DFT results

According to PET-OMat-S (machine-learned potential), PdNi3Au3In3 [P3m1, #156] (ε_biax = -2.4% in the (0001) plane, all other strains zero) has an energy relative to the unstrained cell of 17.62 meV/atom and a mean in-plane stress, positive in tension of -7.054 GPa.